Simulation summary

When Cs5TlTe2S in Amm2 is calculated with optB86b-vdW, the crystal density is 4.85 g/cm^3 and the formation energy ΔE$_{cp}$ relative to the most competing phases is 25 meV/atom. When Cs$_5$Cd$_2$F$_9$ (cesium cadmium fluoride) in I4/mmm is calculated with r²SCAN, the crystal density is 5.00 g/cm^3, the formation energy ΔE$_{cp}$ relative to the most competing phases is 3 meV/atom and the E$_{coh}$ is 3.63 eV atom⁻¹.